Computed values

| Compound | Symmetry | Theory | Remark | ΔH_f [eV atom⁻¹] |
|---|---|---|---|---|
| ordered In0.5Ga0.5BiS | Cm | SevenNet-0+D3(BJ) (machine-learned potential) | - | -0.41 |
| RuSn2 | I4/mcm | optB88-vdW | doubtful: it includes the strain energy of another functional's geometry | -0.09 |